DFT results

HISS gives the (110) surface of Y5RhAu4 [P4/mmm] (5.0 Å film) a D(E) averaged from about 0.2 eV below to about 0.2 eV above E_F of 0.690 states/eV per atom. GAM gives a (100)-oriented surface of Ni-Ag-Zn compound NiAg2Zn5 [#139] (thickness t = 8.0 Å) (remark: doubtful) a D(E) averaged from about 0.2 eV below to about 0.2 eV above E_F of 0.293 states/eV per atom. PBEsol gives a (11-20)-oriented surface of PtPdSi4 (platinum palladium silicide) [#166] (thickness t = 6.1 Å) a D(E) averaged from about 0.2 eV below to about 0.2 eV above E_F of 0.403 states/eV per atom. r2SCAN+SOC gives LaIr2In2 [I4/mmm] a D(E) averaged from about 0.2 eV below to about 0.2 eV above E_F of 0.646 states/eV per atom.